Computed values

tetragonal Ag5AuF2 in I4/mmm, no. 139 | r²SCAN | bulk modulus 109 GPa
triclinic Na2UW2O10 in P-1, no. 2 | r²SCAN | electron density of states mass 20 m_e | effective density of conduction states at 300 K 2.2e+21 per cm³ | distance to the next conduction band 0.00 eV | hole mass 3.9 m_e | hole density of states mass 3.7 m_e | effective density of valence states at 300 K 1.8e+20 per cm³
orthorhombic TaNbW in Fmm2, no. 42 | r²SCAN | elastic constant (C11) 320 GPa | elastic constant (C12) 165 GPa | elastic constant (C13) 189 GPa | elastic constant (C22) 294 GPa | elastic constant (C23) 192 GPa | elastic constant (C33) 303 GPa
trigonal NaAgPtBr6 in P-31c, no. 163 | r2SCAN+rVV10 | volume 26.7 Å³ per atom
monoclinic Cs5Ce2F12 in C2/m, no. 12 | HSE06 | calculated least direct gap 0.20 eV
monoclinic AgAuO2 in P2_1/c, no. 14 | r²SCAN | mean Bader basin volume (Ag) 19.3 Å³ | mean Bader basin volume (Au) 16.8 Å³ | mean Bader basin volume (O) 10.8 Å³
orthorhombic NiTa4Te4 in Pbam, no. 55 | r2SCAN+rVV10 | calculated band gap 0.00 eV
tetragonal Ta2Ni9Al in P4/mmm, no. 123 | r²SCAN | colour CIELAB (L*) 82 | colour CIELAB (a*) 0.00 | colour CIELAB (b*) 0.00 | colour CIELAB (C*) 1